compound & symmetry & case & functional & remark & SHR in charge state -2, from the geometry of charge state -3 & ħΩ (charge -2, -2/-3 configuration coordinate) [meV] & SHR in charge state -3, from the geometry of charge state -2 & ħΩ (charge -3, -2/-3 configuration coordinate) [meV] & luminescence band width at 0 K for capture of a hole by the defect with charge -3 [eV] \\
\hline
β-Si3N4 & P63/m, no. 176 & Sb substitutional on Si, total magnetization (μB): 1 for q = -2, 0 for q = -3 & HISS & it has rearranged away from the named sites; one vibration describes it poorly; such values missed their lab check & 36 & 41 & 22 & 48 & 0.47 \\